Calculated properties

Compound & Symmetry & Theory & Surface energy σ [J m⁻²] \\
\hline
YAlF$_6$ (10$\bar{1}$4) surface & R$\bar{3}$, #148 & r2SCAN & 0.9 \\